Simulation summary

Cs2LiScCl6 (No. 164) by DFT-HSE06 => theoretical electronic band gap 5.47 eV
Cu2CdGeF8 (No. 65) by DFT-HSE06 => theoretical direct band gap 1.02 eV
BaSr3As2 (No. 164) by DFT-r2SCAN => magnetization M 0.00 μB per atom
Zr2GaSb3 (No. 115) by DFT-r2SCAN => lowest principal value of ρe-ph at 300 K from the r2SCAN functional 21.87 micro-ohm cm
Ti2MoGe2 (No. 127) by DFT-r2SCAN => ρ 7.19 g/cm3, energy above the lowest-energy combination of other phases -19 meV/atom, cohesive energy Ec 5.14 eV atom⁻¹, density of states at the Fermi level 0.30 per eV per atom
RbTe4 (No. 14) by r2SCAN+rVV10 => magnetization M 0.00 μB per atom
YAgMgS3 (No. 156), gap: HSE06, wavelength: 589, thickness: 500 by PBEsol with independent particles and HSE06's gap, at long wavelengths => static refractive index in the independent-particle approximation 2.42, Δn(ω→0) in the IPA 0.012
Y20Al19B18 (No. 164) by DFT-r2SCAN => frequency of the lowest-lying optical mode 32 cm-1, highest Γ-point phonon frequency without LO–TO splitting 713 cm-1, RMS phonon frequency 344 cm-1